* C15 TaV2 in Fd-3m, In substituting for Ta, 1 in 8: BEEF-vdW average DOS within approximately ±0.4 eV of the Fermi level 1.141 states/eV per atom
* Ti3NbRu3Co in Amm2: PBEsol average DOS within approximately ±0.4 eV of the Fermi level 0.657 states/eV per atom, spin polarization around the Fermi energy 15.68 %, largest on-site spin moment 1.169 μB
* Hf3TiC2N2 in P4/mmm, neutral C vacancy (next to 6 Hf), 32-atom host supercell: TM average DOS within approximately ±0.4 eV of the Fermi level 0.327 states/eV per atom
* SrTaIr in P4/nmm: r2SCAN-L average DOS within approximately ±0.4 eV of the Fermi level 0.751 states/eV per atom
* Ca4In2O in I41/amd, Sr substituting for Ca (13-fold site), 1 in 16: PBEsol average DOS within approximately ±0.4 eV of the Fermi level 0.332 states/eV per atom
* Ca2Pt7ZnP3 in I-4m2, neutral Pt vacancy (site 1 of 4), 26-atom host supercell: rev-vdW-DF2 average DOS within approximately ±0.4 eV of the Fermi level 0.351 states/eV per atom
* Ti3CAsN in P-3m1, neutral N antisite on the As site, 48-atom host supercell: r²SCAN average DOS within approximately ±0.4 eV of the Fermi level 0.381 states/eV per atom
* La3TiAlS7 in P63: r²SCAN (remark: doubtful: the cell's symmetry or starting geometry may have kept it from a lower structure) average DOS within approximately ±0.4 eV of the Fermi level 0.206 states/eV per atom, spin polarization around the Fermi energy 93.15 %